Compound & Space group & System & Functional & Remark & Result \\
\hline
Na2GeO3 & Cmc21 & -1.5% biaxial strain in the (001) plane & r2SCAN meta-GGA & - & average electron effective mass 0.44 m_e \\
FeCo6 & R-3m, No. 166 & +0.75% biaxial strain in the (0001) plane & PET-OMat-S (machine-learned potential) & - & elastic strain energy 1.483 meV per atom; mean in-plane stress σ∥ (positive = tensile) 2.837 GPa \\
Zn5S3SeTe & Imm2, No. 44 & - & PET-OMat-S+D3(BJ) (machine-learned potential) & - & formation energy from the elements -0.7 eV/atom \\
DyPdBi & F-43m, No. 216 & - & DFT (PBEsol) & not the ground state & net magnetic moment μ 1.6 μB/atom \\